Formula, Space group, Functional, Result
Cr3TeI7, P3m1, r2SCAN+U+rVV10, net moment 0.8 μB per atom
Cu₇Au₄Ge, P1̄, r²SCAN, resistivity times mean free path along worst axis 14.7 ×10⁻¹⁶ Ω m²
Ba₂CuGe₂O₇, P4̄2₁m, r²SCAN, gap slope with pressure -7.6 meV/GPa; calculated gap slope with log volume 0.62 eV; calculated least direct gap slope with log volume 0.60 eV; log moment slope with log volume 0.02; hydrostatic bulk modulus 81.5 GPa
ZrAuAl₂, P4/mmm, r²SCAN, bulk modulus 128 GPa